DFT results

According to r²SCAN, Hf0.5Zr0.5O2 in the polar orthorhombic Pca2_1 phase (Hf16Zr16O64 SQS (one configuration), (101) film, in-plane strain +3% biaxial, single domain, long axis labelled 1, polarization axis labelled 3 with its sense taken from the fluorite parent) (remark: not checked against measurements) has a piezoelectric constant e31 of -6.56 C/m², a piezoelectric constant e32 of -4.16 C/m², a piezoelectric constant e15 of -0.69 C/m² and a piezoelectric constant e24 of 0.65 C/m². According to transition-state theory on rev-vdW-DF2//r2SCAN+rVV10, the reaction Hf(NMe2)4 → Hf(NMe2)3* + NMe2* (Hf(NMe2)4 = tetrakis(dimethylamido)hafnium) at a full inhibitor layer of iodoethane (bound by EtI → C2H4* + I* + ½ H2; 2.7 per nm²) on bare W(110) (1.48 nm² cell, gas at 10 Pa) (remark: not checked against measurements; from a constrained structure, not a true saddle; the inhibitors move aside, over an unknown barrier; the product can fall back, so it assumes a further step that takes 1 s; the top may be a constrained point on the way into the layer; with estimated vibrations) has a log10 of the net rate per site in s⁻¹, ignoring competing reactions (150 °C) of -13.9, a log10 of the net rate per site in s⁻¹, ignoring competing reactions (250 °C) of -15.0 and a log10 of the net rate per site in s⁻¹, ignoring competing reactions (350 °C) of -15.8. At the HSE06 + transition-state theory with r2SCAN prefactors level, a V_O filled by one H in amorphous Ga-Zn-O, Ga:Zn = 1:1 (site mean) (remark: a learned potential made the glass; not checked against measurements) shows a log10 of the lowest-barrier hop's rate per second (charge +1, H moves among the metals, at 100 °C) of -11.9, a log10 of the lowest-barrier hop's rate per second (charge +1, H moves among the metals, at 250 °C) of -4.7 and a log10 of the lowest-barrier hop's rate per second (charge +1, H moves among the metals, at 400 °C) of -0.7. According to HSE, W in place of Ga with additional H near the interface of amorphous SiO2 atop amorphous InGaZnO4 in model 2 (6.8 Å into the a-InGaZnO4 from interface 1) (remark: one site in one model; includes a wider rearrangement of the stack; binding against interstitial H probably comes from the glass's unlike sites, not an attraction; an unsure charge correction; not checked against measurements) has a binding energy (positive if bound) relative to interstitial H 5.0 Å into the amorphous InGaZnO4 (Fermi level at mid-gap of amorphous InGaZnO4) of 0.78 eV. At the r²SCAN level, 3C-SiC (F-43m) with P on 6.25% of the C sites (3.0×10²¹ cm⁻³) (periodic array of neutral dopants, at the undoped r2SCAN lattice, no spin-orbit coupling) (remark: not checked against measurements) shows a number of free electrons per dopant of 1. According to r2SCAN-D4/SMD//B3LYP-D4, the aqueous cleavage of the Al-N bond of Al(OH)2(H2O)-NHAl(OH)2(H2O) (a cluster model of AlN) by NH2OH (by its O) (3 further explicit waters, etchant at 1 mol/L, a path on which the metal first binds the new group) (remark: this method missed its lab check; includes the metal's uptake of water; the metal may hold too few waters; forms with a further bridge, which can be much lower, were left out) has a Gibbs energy of the reactant complex relative to the separated reactants (25 °C) of -26.7 kJ/mol, a Gibbs energy of the first transition state relative to the separated reactants (Al-O forms and H transfer, 25 °C) of 10.3 kJ/mol, a Gibbs energy of the intermediate relative to the separated reactants (with the bond whole and a new group other than water on the metal, 25 °C) of -18.7 kJ/mol, a Gibbs energy of the second transition state relative to the separated reactants (Al-N breaks, 25 °C) of 30.0 kJ/mol and a Gibbs energy of the product complex relative to the separated reactants (25 °C) of -61.1 kJ/mol. According to optB88-vdW//r2SCAN+rVV10, the reaction HfCp2Cl2 → Hf(C5H5)Cl2* + C5H5* (HfCp2Cl2 = dichlorobis(cyclopentadienyl)hafnium) on clean Pt(111) surface (simulation cell cross-section 1.07 nm²) (remark: r2SCAN+rVV10 missed its lab check on barriers; its electronic state is in doubt; the saddle covers only part of the step; the saddle may be that of another motion) has a transition-state energy (relative to the separated reactants) of -0.91 eV. According to LAK on r2SCAN geometries, an O atom (bonded to 2 In and 1 Zn; to 3 In and 1 Zn without the defect; 2.69 Å from the defect) at an O vacancy (charge +2; the missing O was bonded to 1 In, 1 Ga and 2 Zn; nearest metals Ga at 1.9 Å, In at 2.4 Å, Zn at 2.4 Å, Zn at 2.9 Å and Zn at 3.0 Å) in amorphous In-Ga-Zn oxide (In:Ga:Zn = 3:1:2) (remark: such values missed their lab check; a learned potential made the glass; includes a lasting rearrangement of the glass) has a quadrupole coupling C_Q of ¹⁷O of -3.64 MHz. At the ωB97M-V//ωB97X-D3(BJ) level, gas-phase fragmentation of the MoFCl3⁻ anion to F⁻ and neutral MoCl3 (remark: not checked against measurements) shows a dissociation energy at 0 K of 4.01 eV. According to rev-vdW-DF2 with HSE06 band edges, B on Zr's site in ZrO2 (Pca21) (with the pure elements as reservoirs) (remark: not checked against measurements) has a formation energy with Fermi level in mid gap of 5.23 eV and a most stable charge with Fermi level in mid gap of -1 e. At the LAK on r2SCAN geometries level, an O atom (neighbours Ga at 1.84 Å (which has 3 O), Zn at 1.93 Å (4 O), In at 2.15 Å (5 O); 3.18 Å from the defect) at an O vacancy (charge +1; the missing O was bonded to 2 In, 1 Ga and 1 Zn; nearest metals Ga at 2.0 Å, Zn at 2.5 Å, In at 2.7 Å, In at 3.1 Å and In at 3.6 Å) in amorphous InGaZnO_x (In/Ga/Zn molar ratio 3/2/1) (remark: not checked against measurements; a learned potential made the glass; it may ionize in a larger cell; this form is never the stable one in HSE06) shows an isotropic ¹⁷O hyperfine coupling of -72.7 MHz, a principal ¹⁷O hyperfine value (smallest in size) of -63.9 MHz, a principal ¹⁷O hyperfine value (middle in size) of -64.3 MHz and a principal ¹⁷O hyperfine value (largest in size) of -89.7 MHz. At the transition-state theory on optB88-vdW//r2SCAN+rVV10 level, the reaction N-H* + Hf(NEtMe)4 → N-Hf(NEtMe)3* + HNEtMe (Hf(NEtMe)4 = tetrakis(ethylmethylamido)hafnium) on amorphous Si2N2O with 1.7 NH2, 3.4 OH and 3.4 NH per nm² (1.18 nm² cell, gas at 10 Pa) (remark: r2SCAN+rVV10 missed its lab check on sticking probabilities; crowded by its periodic images; its edge-sharing tetrahedra may be unusually reactive; one patch of a glass that a learned potential made; the slab has a lower form; with estimated vibrations) shows a log10 of the net rate per site in s⁻¹, ignoring competing reactions (150 °C) of 3.2, a log10 of the net rate per site in s⁻¹, ignoring competing reactions (250 °C) of 0.8, a log10 of the net rate per site in s⁻¹, ignoring competing reactions (350 °C) of -0.9 and a log10 of the net rate per site in s⁻¹, ignoring competing reactions (450 °C) of -2.1. At the ωB97M-V//ωB97X-D3(BJ) level, the CHFBr + Cl⁺ + 2e⁻ channel in the electron ionization of gas-phase CHFClBr shows a thermochemical threshold energy at 0 K of 16.46 eV. At the r2SCAN+rVV10//rev-vdW-DF2 level, CH2CC adsorbed on Al/Co-terminated CoAl(110) (remark: the same calculation in rev-vdW-DF2 missed its lab check; the slab's lower magnetic state isn't used) shows a formation energy (against CH4(g) and H2(g)) of 3.94 eV. At the r²SCAN level, F on C's site next to P on Si's site in 4H-SiC (P63mc) (4H polytype, charge 0, on the Si site with 4 C at 1.89 to 1.90 Å and the C site with 4 Si at 1.89 Å) (remark: such values missed their lab check) shows an initial-state C 1s binding-energy shift from the perfect crystal (one atom 3.8 Å from the defect's centre) of -0.09 eV, an initial-state Si 2p binding-energy shift from the perfect crystal (one atom 4.1 Å from the defect's centre) of -0.02 eV, an initial-state Si 2p binding-energy shift from the perfect crystal (one atom 4.2 Å from the defect's centre) of 0.05 eV and an initial-state C 1s binding-energy shift from the perfect crystal (one atom 5.1 Å from the defect's centre) of 0.27 eV. At the TASK level, a near-interface N dangling bond back-bonded to two Si for Si3N4 on Si(001) (0.1 Å into the a-Si3N4 from interface 2) (remark: one site in one model; shallow levels aren't counted) shows a stable charge across the gap of Si of -1 e.